First-principles data

[r²SCAN] BaCaSi (Pnma): ε_elec from r2SCAN = 14.04
[r²SCAN] ordered PdTe₁.₅Se₀.₅ (P3̄m1): total magnetic moment per atom = 0.00 μ_B/atom
[r²SCAN+rVV10] HfGeSe4 (P21/c): mass density = 6.00 g/cm3, E_compound − E_competing phases = 89 meV per atom, E_coh = 4.43 eV/atom
[r²SCAN] N3 Re1 Ti1 (Cmcm), (010) face: E_surf = 1.20 J/m^2
[an optimally tuned hybrid (PBE-based)] Hg2Cd3SeS4 (I-4m2): optimally tuned αSR = 33.0 %, spread of the Wannier function used for tuning = 2.71 Å²
[r²SCAN] H8 N4 Th5 (P1̄): mass density = 8.91 g/cm3, E_compound − E_competing phases = 7 meV per atom, E_coh = 5.16 eV/atom
[r²SCAN] Al1 Ga1 In2 O6 (Pna2₁): formation enthalpy = -2.22 eV/atom
[r²SCAN+rVV10] Sr2Rh2Zn (P-3m1): mass density = 5.05 g/cm3, E_compound − E_competing phases = 72 meV per atom, E_coh = 3.72 eV/atom, D(EF) = 0.68 per eV per atom
[r²SCAN] TiO2 (P41212): mass density = 3.64 g/cm3, E_coh = 6.59 eV/atom; vs experimental value: TiO2 (phase not stated): density = 4.2 g/cm³ (300 K), cohesive energy = 1913 kJ/mol (standard enthalpy of atomisation at 298 K)
[r²SCAN] Al13 Sc5 Ti2 (P4/mmm) (remark: the magnetic order is undecided): total magnetic moment per atom = 0.00 μ_B/atom
[r²SCAN+rVV10] NaCl-type yttrium monosulfide: total magnetic moment per atom = 0.00 μ_B/atom
[HSE] GeS₂ (germanium(IV) sulfide) (Ibam): calculated minimum direct band gap = 3.13 eV
[r²SCAN] SiC (P-3m1): shear modulus G = 192 GPa, modulus of elasticity = 448 GPa; vs experimental value: SiC (4-layer polytype, P63mc): Young's modulus = 440 GPa (ceramic, mixed 4H/6H, powder with 0.22 wt% O, 3.19 g/cm3); SiC (α, P63mc): shear modulus = 200 GPa
[HSE] Ca4ZnO5 (I4): volume per atom = 13.1 Å³ per atom
[r²SCAN] Cd8 Mg1 S8 Te1 (P3̄1m): ε_elec from r2SCAN = 8.24
[r²SCAN] Cs1 Cu6 P2 (P4/mmm): compression modulus = 51 GPa
[BEEF-vdW] N48 W31 (P3̄1m): volume per atom = 11.2 Å³ per atom
[HSE] O15 S2 Te2 W1 (Cc): calculated band gap = 2.64 eV
[r²SCAN+rVV10] Cu₂ZnSiS₄ (copper zinc silicon sulfide) (I4̄2m): calculated band gap = 1.68 eV; vs experimental value: Cu2ZnSiS4 (orthorhombic, wurtzite-derived, Pmn21): band gap = 3.25 eV
[HSE06, as a correction to r²SCAN+rVV10] Li6 Mg1 Te4 (P4₂/nmc), (201) face: IP_HSE06 = 5.11 eV, EA (HSE06) = 1.78 eV
[r²SCAN] Zn2Ti3Ta2O13 (P-1), (01-2) surface (remark: perhaps lowered by a distortion): E_surf = 1.06 J/m^2
[r²SCAN] LiCu3AlSbO6 (P6322): mass density = 5.56 g/cm3, E_compound − E_competing phases = 4 meV per atom, E_coh = 4.68 eV/atom
[r²SCAN+rVV10] Cs2Sb2TeS3 (P-1): formation enthalpy = -0.82 eV/atom
[r²SCAN] As3 Bi1 O6 (P2₁2₁2₁): mean specific surface energy of the Wulff polyhedron = 0.16 J/m^2, surface area fraction of the dominant form on the equilibrium crystal shape = 70 %, equilibrium morphology flatness = 1.77, elongation of the Wulff polyhedron = 2.42, formation energy of a 5 nm nanoparticle = -1.230 eV/atom
[HSE] α-magnesium hydride (P4₂/mnm): calculated minimum direct band gap = 5.78 eV, mass density = 1.45 g/cm3, E_compound − E_competing phases = -219 meV per atom; vs experimental value: density = 1.45 g/cm³ (tetragonal, 298 K)
[HSE] Y₂Mo₃O₁₂ (yttrium molybdate) (C2/c): calculated minimum direct band gap = 4.73 eV, mass density = 4.76 g/cm3, E_compound − E_competing phases = 57 meV per atom; vs experimental value: Y2Mo3O12 (tetragonal, P-421m): density = 4.79 g/cm³
[r²SCAN] LiThCu4 (P63mc), (10-13) surface: E_surf = 1.44 J/m^2
[r²SCAN+rVV10] O31 Si16 (P312): volume per atom = 15.4 Å³ per atom
[GGA-PBEsol] Ge2 Ru4 Sc1 (P4₂/mnm): shear modulus G = 70 GPa, modulus of elasticity = 188 GPa
[r²SCAN+rVV10] Ba2La2Zn13 (R-3m): mass density = 6.68 g/cm3, E_compound − E_competing phases = 63 meV per atom, E_coh = 2.29 eV/atom, D(EF) = 0.32 per eV per atom
[r²SCAN] Hf₃N₄ (hafnium(IV) nitride) (Pnma), (001) face: valence band maximum below the vacuum level = 5.58 eV
[r²SCAN] B5 Ge1 Si1 (P2₁/c), (100) face: valence band maximum below the vacuum level = 4.78 eV